Calculated properties

Formula & Method & Interface energy E_int [J/m²] \\
\hline
Y3Si5 on Si(110), with segregated In & r²SCAN & 1.05 \\
TiC/AlGaSb2(001) interface & r²SCAN & 1.10 \\
NbS/Si(100) interface & r²SCAN & 0.74 \\
IrSi on O-terminated diamond(110) & r²SCAN & 0.56 \\
RuB2/3C-SiC(100) interface & r²SCAN & 2.40 \\
Sc3Si5/SiGe(110) interface & r²SCAN & 0.89 \\
IrO2/AlN(0001) interface & r²SCAN & -3.99 \\
PdCu on O-terminated diamond(001) & r²SCAN & -0.04 \\
YH2 on α-Ga2O3(11-20) & r²SCAN & -4.95 \\
ErSi/AlSb(001) interface & r²SCAN & 0.42 \\
Re on InAlP2(001) & r²SCAN & 1.24 \\
ErS/3C-SiC(110) interface & r²SCAN & 2.03 \\
GdSi on Si(001), with segregated Te & r²SCAN & 0.74 \\
ReB2 on 4H-SiC(000-1) & r²SCAN & 2.03 \\
TiRh3/3C-SiC(110) interface & r²SCAN & 1.58 \\
Cr on AlGaN2(10-10) & r²SCAN & 2.75 \\
LaSi/ZnO(0001) interface & r²SCAN & -3.90 \\
YZn/N-terminated diamond(110) interface & r²SCAN & 3.79 \\
Ta/SiGe(100) interface & r²SCAN & 0.36 \\
Hf5Si3 on Si(110), with segregated Pt & r²SCAN & 0.35 \\
TiRe/SiGe(110) interface & r²SCAN & 0.28 \\
WB2 on SiGe(110) & r²SCAN & 1.79 \\
Ni3Sn4/3C-SiC(110) interface & r²SCAN & 2.31 \\
Ag3Sb on ZnO(10-10) & r²SCAN & 1.13 \\
RhTe/ZnTe(001) interface & r²SCAN & 0.45 \\
Nb3Sb on 6H-SiC(000-1) & r²SCAN & 1.87 \\
RuAl/β-Ga2O3(001) interface & r²SCAN & -0.18 \\
RhSn2 on GaSb(001) & r²SCAN & 0.55 \\
Pd/CdS(0001) interface & r²SCAN & 0.61 \\
YSi on c-BN(110) & r²SCAN & 2.60 \\
ScCu on GaP(001) & r²SCAN & -1.26 \\
ScNi on SiGe(001) & r²SCAN & -0.54 \\